Simulation summary

| Formula | Space group | Functional | Remark | Result |
|---|---|---|---|---|
| Ni2SiO5 | C2/m | HSE06 | - | volume 11.0 Å³ per atom |
| Mn$_5$Ir$_3$ | P$\bar{4}$m2, no. 115 | r2SCAN | - | self-consistent anisotropy field in r2SCAN 22.3 T; self-consistent magnetic hardness κ in r2SCAN 5.64; self-consistent bound on the energy product in r2SCAN 24 kJ/m³; magnetisation μ0M in r2SCAN 0.35 T |
| InNbWN$_4$ | P3m1, no. 156 | r2SCAN | - | energy of formation -0.54 eV per atom |
| Mn$_4$Ir$_2$Pd$_4$Si | I4mm, no. 107 | r2SCAN | - | volume 14.5 Å³ per atom |
| ordered CoIn$_{0.5}$Al$_{0.5}$O$_3$ | R3, no. 146 | r2SCAN+U | - | energy of formation -1.84 eV per atom |
| MnZn2 | I4/mmm | r2SCAN | the magnetic order is undecided | largest atomic moment 3.84 μB; magnetisation 1.03 T; size of the spin polarisation at Fermi level 30 %; lead of parallel spins over the best other order 8 meV per magnetic atom |
| Ba$_2$SnO$_3$ | P6$_3$/mcm, no. 193 | r2SCAN | - | density 6.01 g/cm³; energy above competing phases 273 meV/atom; cohesive energy 4.82 eV/atom |
| LaMg3N3 | Pc | r2SCAN | - | net moment 0.00 μB per atom |